First-principles data

When amorphous Si-Al-Ca-O (cation ratio Si:Al:Ca = 73:22:5) is calculated with r2SCAN+rVV10 (remark: a learned potential made the glass), the mean Born charge (Al) is 2.64 e, the mean Born charge (Ca) is 2.34 e, the mean Born charge (O) is -1.65 e and the mean Born charge (Si) is 3.18 e.

When amorphous Al-doped ZrO2 (23 cation % Al) is calculated with r2SCAN+rVV10 (remark: a learned potential made the glass), the Cahill-Pohl minimum thermal conductivity at 300 K is 1.2 W/(m K), the Cahill-Pohl minimum thermal conductivity at high temperature is 1.4 W/(m K), the longitudinal speed of sound is 6.34 km/s and the transverse speed of sound is 3.38 km/s.

When amorphous iron-tungsten-silicon-boron (69 at.% Fe, 5 at.% W, 15 at.% Si and 11 at.% B) is calculated with DFT (r2SCAN) (remark: a learned potential made the glass), the density is 7.777 g/cm³, the mean coordination is 12.201, the mean bond length is 2.531 Å and the formation energy is -0.011 eV/atom.

We ran r2SCAN+rVV10 on amorphous arsenic-tellurium (11 at.% As and 89 at.% Te) (remark: a learned potential made the glass; this method failed its lab check; its conductivities tend to be low) and found that its Allen-Feldman thermal conductivity (100 K) is 0.137 W/(m K), its Allen-Feldman thermal conductivity (150 K) is 0.141 W/(m K), its Allen-Feldman thermal conductivity (200 K) is 0.143 W/(m K), its Allen-Feldman thermal conductivity (250 K) is 0.144 W/(m K), its Allen-Feldman thermal conductivity (400 K) is 0.145 W/(m K) and its Allen-Feldman thermal conductivity (500 K) is 0.145 W/(m K).

When amorphous Si-Al-La-O (cation ratio Si:Al:La = 37:33:30) is calculated with r2SCAN+rVV10 (remark: a learned potential made the glass), the harmonic heat capacity (100 K) is 0.207 J/(g K), the harmonic heat capacity (150 K) is 0.310 J/(g K), the harmonic heat capacity (200 K) is 0.393 J/(g K), the harmonic heat capacity (250 K) is 0.459 J/(g K), the harmonic heat capacity (300 K) is 0.513 J/(g K) and the harmonic heat capacity (400 K) is 0.589 J/(g K).

When amorphous Ca19.8O56.1Al19Si2.7Mg2.4 is calculated with r2SCAN+rVV10 (remark: a learned potential made the glass), the density is 2.92 g/cm³.

We ran r2SCAN+rVV10 on amorphous germanium-tellurium-selenium (27 at.% Ge, 17 at.% Te and 56 at.% Se) (remark: a learned potential made the glass) and found that its density is 4.417 g/cm³, its Young's modulus is 15.515 GPa, its mean coordination is 2.553, its mean bond length is 2.439 Å and its formation energy is -0.130 eV/atom.

When amorphous germanium-antimony-tellurium-selenium (30 at.% Ge, 16 at.% Sb, 48 at.% Te and 6 at.% Se) is calculated with DFT (r2SCAN) (remark: a learned potential made the glass), the static dielectric constant is 34.242.

We ran r2SCAN with HSE06's shift on amorphous Ta-Ge-W-O (cation ratio Ta:Ge:W = 40:32:28) (remark: a learned potential made the glass) and found that its calculated Tauc gap is 4.321 eV and its refractive index at 633 nm is 1.866.

When amorphous Al59Si22La19 oxide is calculated with r2SCAN+rVV10 (remark: a learned potential made the glass), the density is 3.65 g/cm³.

We ran r2SCAN+rVV10 on amorphous Nb30Ti27Ta26La17 oxide (remark: a learned potential made the glass) and found that its density is 5.632 g/cm³, its Young's modulus is 90.715 GPa, its mean coordination of the cations is 6.033, its mean bond length is 2.082 Å and its formation energy is -3.187 eV/atom.

We ran r2SCAN+rVV10 on amorphous Al16Si13.1B6.7Mg6.3O40.5N17.4 (remark: a learned potential made the glass) and found that its harmonic heat capacity (100 K) is 0.239 J/(g K), its harmonic heat capacity (150 K) is 0.407 J/(g K), its harmonic heat capacity (200 K) is 0.555 J/(g K), its harmonic heat capacity (250 K) is 0.680 J/(g K), its harmonic heat capacity (300 K) is 0.783 J/(g K) and its harmonic heat capacity (400 K) is 0.934 J/(g K).